Within r2SCAN+DMFT at 300 K with a fixed double counting, Co4GaGe3 [R3] (double counting: fixed, bands: r2scan, kelvin: 300) (remark: with mostly assumed scattering) is found to have a paramagnetic-state electron thermal conductivity at 300 K from dynamical mean-field theory of 6.0 W m⁻¹ K⁻¹.